Simulation summary

r2SCAN+D3(BJ) predicts that BiIn$_{2}$S$_{2}$Sb in Cm has an effective mass of electrons of 0.17 m_0.
GGA-PBEsol gives CaHfF6 in Fm-3m a volume per atom of 19 A^3/atom.
r2SCAN+SOC gives CsK2I3 in P-3m1 a computed bandgap energy of 4.1 eV.
AM05 gives CaCdSe2 in R-3m a G$_{H}$ of 29.95 GPa, a Hill-averaged Young's modulus of 76.90 GPa, a c$_{11}$ of 101.1 GPa, a c$_{12}$ of 39.34 GPa and a c$_{13}$ of 41.49 GPa.
GGA-PBEsol predicts that Li4HF3 in Pm-3m has a bulk modulus B of 62 GPa.
r²SCAN gives the Ca-Ni-Pd-Rh compound Ca$_{6}$Ni$_{3}$Pd$_{2}$Rh in Immm a volume per atom of 20 A^3/atom.
LDA gives CoAsS in Pmn21 (remark: doubtful: it includes the strain energy of another functional's geometry) a formation energy from the elements of -0.6 eV atom⁻¹.
PET-MAD-S 1.6 (machine-learned potential) predicts that CdCu$_{2}$SeSiTe$_{3}$ in Cm (-3% [100] uniaxial strain, lateral dimensions fixed) (remark: without LO-TO splitting) has a maximum zone-center phonon frequency (no LO-TO splitting) of 378 1/cm.